DFT results

When Be₁₂SiB₆ in P1, no. 1 is calculated with DFT (r2SCAN), the plasma energy (minimum over polarisation directions) is 4.82 eV, the ratio of the second-largest to the largest principal plasma energy is 0.95, the flat-surface absorptance averaged over the solar spectrum is 43 %, the T_vis (daylight, 10 nm thick film) is 86 %, the negative of the ratio of the real to the imaginary part of the permittivity at 633 nm is 1.67 and the reflectance at 633 nm is 65 %.
When Ba₁₂Rh₅Ag in C2/m, no. 12 is calculated with r2SCAN+rVV10, with independent particles, the optical constant k of the film at 365 nm is 2.29 and the film refractive index at 365 nm is 1.72.
We ran r2SCAN+rVV10 on AgScTe₂ in P3̄m1, no. 164 and found that its cell volume per atom is 26.0 Å³/atom.
When the Sr₃Mg₆Si₅ (112̄3) surface in P6₃/m, no. 176 is calculated with DFT (r2SCAN), the surface energy per unit area is 0.85 J m-2.
When Mg₆(NO₃)(OH)₇F₄ in P2₁, no. 4 is calculated with an optimally tuned hybrid, the computed bandgap energy is 7.56 eV.
When Nb₂I₅Br in Pmmn, no. 59 is calculated with r2SCAN+rVV10, the formation energy is -0.68 eV atom⁻¹.
When disodium ditelluride in P6₃/mmc, no. 194 is calculated with r2SCAN+rVV10, the crystal density is 3.99 g/cm3 and the cohesive energy (E_coh) is 2.65 eV atom⁻¹.
When LiMgTa2S4Cl in P-6c2 is calculated with hybrid DFT (HSE06), the computed bandgap energy is 1.11 eV.
When chalcopyrite MgSnSb₂ (temperature: 300) is calculated with DFT (r2SCAN), the maximum directional lattice thermal conductivity at room temperature from the Boltzmann transport equation with r2SCAN is 9.99 W/(m K), the average lattice thermal conductivity κ_L at room temperature without isotope scattering (Boltzmann transport equation, r2SCAN) is 9.87 W/(m K), the 4-phonon to total scattering rate ratio for heat-carrying modes (phonon BTE, r2SCAN, 300 K) is 17.1 %, the r2SCAN BTE mean free path Λ_50 at 50% thermal conductivity accumulation at room temperature is 433.9 nm, the BTE-calculated LTC along the a axis at room temperature using r2SCAN is 9.58 W/(m K) and the lattice thermal cond. κ_latt ∥ b (T = 300 K, r2SCAN, Boltzmann eq.) is 9.58 W/(m K).
We ran DFT (r2SCAN) on the ScAlTeO₆ (011̄1) surface in P321, no. 150 (remark: may be polar) and found that its surface energy per unit area is 1.41 J m-2.
We ran Boltzmann equation in PET-MAD, on a structure that the potential relaxed and DFT didn't on MgZnO₂ in Pna2₁, no. 33 (temperature: 300, grain: 20) and found that its proportion of lattice thermal conductivity due to interband phonon tunnelling at room temperature (Boltzmann transport, machine-learned interatomic potential) is 1.08 %, its four-phonon scattering fraction for heat-carrying phonons at room temperature (BTE, MLIP) is 5.7 %, its MLIP-BTE mean free path Λ_50 at 50% thermal conductivity accumulation at room temperature is 128.9 nm, its κ_L along a at room temperature (MLIP, BTE) is 24.37 W/(m K), its lattice thermal conductivity along the b axis at room temperature from the Boltzmann transport equation with a machine-learning potential is 22.42 W/(m K) and its c-axis lattice thermal conductivity at room temperature from the Boltzmann transport equation with a machine-learned potential is 27.77 W/(m K).
We ran DFT (r2SCAN) on TaMo3O8 in P1 and found that its cell volume per atom is 11.2 Å³/atom.
When FeB2O4 in I-4 is calculated with r2SCAN+U, the shear modulus G is 76 GPa and the Young's modulus (Y) is 201 GPa.
We ran PET-MAD, in a cluster expansion on structures that the potential relaxed and DFT didn't on Cu₂SCl in Pmn2₁, no. 31 (pair: Cl S) (remark: not scaled to DFT) and found that its antisite fraction at 1000 K (MLIP cluster expansion scaled to DFT) is 50 % and its ordering energy from an MLIP-based cluster expansion, scaled to DFT is 6 meV atom⁻¹.
We ran r2SCAN+U on Na₂PbNiO₄ in C2/c, no. 15 and found that its cell volume per atom is 11.9 Å³/atom.
When MgSiTe5 in I-4 is calculated with hybrid DFT (HSE06), the computed direct gap E_g^dir is 1.77 eV and the computed SOC-corrected band gap is 1.57 eV.